{"compound": "NbCoBr6", "space_group": "C2", "method": "r²SCAN+U+rVV10", "remark": "the magnetic order is undecided", "net magnetic moment μ [Bohr magnetons per atom]": 0.25}
{"compound": "potassium perrhenate (KReO4)", "space_group": "Cmcm", "method": "r²SCAN+rVV10", "net magnetic moment μ [Bohr magnetons per atom]": 0.00}
{"compound": "CrAlCoO4", "space_group": "Imma", "method": "r²SCAN+U", "net magnetic moment μ [Bohr magnetons per atom]": 0.00}
{"compound": "Pt2PdU", "space_group": "P4/mmm", "method": "r²SCAN+rVV10", "net magnetic moment μ [Bohr magnetons per atom]": 0.56}
{"compound": "FeGeO4H", "space_group": "P21", "method": "r²SCAN+U", "net magnetic moment μ [Bohr magnetons per atom]": 0.00}
{"compound": "TiZnSr3N4", "space_group": "P4/nmm", "method": "DFT-r2SCAN", "net magnetic moment μ [Bohr magnetons per atom]": 0.00}
{"compound": "WBeN2", "space_group": "R3m", "method": "r²SCANh", "net magnetic moment μ [Bohr magnetons per atom]": 0.00}
{"compound": "AgAu3S2", "space_group": "R-3m", "method": "vdW-DF3-opt2", "net magnetic moment μ [Bohr magnetons per atom]": 0.00}
{"compound": "NiFeB2", "space_group": "Pmc21", "method": "DFT-PBE", "net magnetic moment μ [Bohr magnetons per atom]": 0.00}
{"compound": "lead bismuth oxyiodide (PbBiO2I)", "space_group": "C2/m", "method": "DFT-HSE06", "net magnetic moment μ [Bohr magnetons per atom]": 0.00}
{"compound": "Cs2Rb2Al5F19", "space_group": "P4/mmm", "method": "DFT-r2SCAN", "net magnetic moment μ [Bohr magnetons per atom]": 0.00}
{"compound": "LiFe2P2", "space_group": "I4/mmm", "method": "DFT-PBE", "net magnetic moment μ [Bohr magnetons per atom]": 0.00}
{"compound": "Sn4Ni15Li8O27", "space_group": "P1", "method": "r²SCAN+U", "remark": "the magnetic order is undecided", "net magnetic moment μ [Bohr magnetons per atom]": 0.04}
{"compound": "Co2Fr5O7", "space_group": "Cmm2", "method": "r²SCAN+U", "remark": "the magnetic order is undecided", "net magnetic moment μ [Bohr magnetons per atom]": 0.00}
{"compound": "Mg7Pd", "space_group": "Im-3m", "method": "DFT-r2SCAN", "net magnetic moment μ [Bohr magnetons per atom]": 0.00}
{"compound": "perovskite neodymium chromite", "method": "r²SCAN+U", "remark": "4f moments left out", "net magnetic moment μ [Bohr magnetons per atom]": 0.00}